DFT results

At the r2SCAN meta-GGA level, K2Au2Zn [I4/mmm] shows a magnetic moment per atom of 0.0 μ_B/atom. According to HSE06 hybrid DFT, Ca3YGe2SbTeO14 [Pmna] has a magnetic moment per atom of 0.0 μ_B/atom.